Computed values

Q: What does ωB97M-V/C-PCM//B3LYP-D4 give for the aqueous cleavage of the Si-O bond of Si(CH3)3-OSi(OH)3 (a cluster model of a silylated oxide or low-k film) by HF with H3O⁺ (3 additional explicit water molecules, 1 M preassociated etchant, direct pathway without adduct formation) (remark: this method missed its lab check)?
A: The ΔG(separated reactants → reactant complex) at 25 °C is 27.0 kJ mol⁻¹, the Gibbs energy at 25 °C of the activated complex (formation of Si–F, rupture of Si–O, 3 hydrogen transfers) taking the separated reactants as zero is 96.1 kJ mol⁻¹ and the Gibbs free energy of the product complex relative to the separated reactants at 25 °C is 15.0 kJ mol⁻¹.

Task: estimate the PBE0-D3(BJ) result for gaseous [InMe]2.
Answer: μ 0.00 D, highest occupied molecular orbital (HOMO) energy -4.95 eV, theoretical ΔE_HOMO-LUMO 2.70 eV, zero-point correction 180.3 kJ mol⁻¹, S° at T = 298 K 400 J/(mol K) and ω of the strongest IR band (harmonic) 449 cm-1

Q: What does PBE0-D3(BJ)//ωB97X-D3(BJ) give for the gas-phase ligand exchange BBr3 + Si2H6 → BHBr2 + SiH3SiH2Br (remark: not checked against measurements)?
A: The enthalpy change from reactants to products at 298 K is -21.2 kJ mol⁻¹.

Task: estimate the ωB97M(2)//PBE0-D3(BJ) result for the gas-phase reaction Se(OtBu)2 → Se(OtBu) + OtBu (remark: not checked against measurements).
Answer: reaction enthalpy for bond cleavage at 298 K 254.3 kJ mol⁻¹

Q: What does HSE06 give for F_S in free-standing monolayer 2H-MoS2?
A: The most positive stable charge state is 1 e and the most negative stable charge state is 0.00 e.

Task: estimate the r²SCAN+rVV10 result for chlorine adatom on a free-standing trigonal-prismatic (2H) WS2 monolayer (remark: not checked against measurements).
Answer: binding energy of the free neutral atom to the sheet (positive if bound) 0.82 eV

Task: estimate the r²SCAN+rVV10//rev-vdW-DF2 result for the reaction Mo((CH3)3CN)2(N(CH3)2)(NH)* → Mo((CH3)3CN)2(HN(CH3)2)N* on Mo/N-terminated β-Mo2N(001) (remark: this method puts whole depositions too far uphill; the program warned about an electronic state).
Answer: ΔE of reaction with adsorbates at infinite separation 1.43 eV

Task: estimate the r²SCAN result for the H-Si pair (H_{i}–Si_{Ga}) in wurtzite GaN (P63mc, #186) (charge 0, Cs symmetry, local vibrational mode: the 9th highest of 11, in a phonon gap) (remark: its lab check passed, but had no case like this).
Answer: Δω_harm (²⁸Si→³⁰Si at defect Si) -6.6 cm-1

Q: What does rev-vdW-DF2 give for WCl6 adsorbed on the clean Si-Co-Si-terminated CoSi2(111) surface (molecular adsorbate, areal density 0.91 nm⁻²) (remark: at best metastable, as a reacted form is lower in r2SCAN+rVV10)?
A: The shortest Cl-Si bond length between adsorbate and surface is 2.28 Å.

Q: What does transition-state theory on r²SCAN+rVV10 give for one NH3 molecule in hydrogenated a-C containing 36 atom % H (C96H54 supercell) (single-cell bottleneck, center-to-nearest-atom distance 1.77 Å in the pristine glass, closest gas–glass approach 1.65 Å between H and H) (remark: not checked against measurements; the glass is a bond-switching model; may hold only below about 10^4 Pa; for the intact gas, which may also react with the glass; uncertain by an order of magnitude or more; a real film may be far more permeable)?
A: The log10 of that cell's dilute-gas permeability in mol/(m s Pa) at 25 °C is -36.4.

Task: estimate the PBEsol + defect scattering theory result for a Cl substitutional on Si (Cl_{Si}) in tetragonal Mo5Si3 (I4/mcm, #140) (Si 4a site) (remark: not checked against measurements; may not be converged with the cell's size; another form has nearly the same energy).
Answer: average residual resistivity per at.% over crystal directions, dilute limit 14.5 μΩ cm per at.%

Q: What does RPBE//rev-vdW-DF2 give for surface decomposition of AlHCl2* to AlHCl* + Cl* on the Al termination of Al3Ta(110) (remark: this method puts whole depositions too far uphill)?
A: The ΔE of reaction with adsorbates at infinite separation is 0.47 eV.